crystal  symmetry  method  mean Bader charge (Ru) [e]  mean Bader charge (O) [e]
RuO₂  P2₁/c  r2SCAN  1.84  -0.92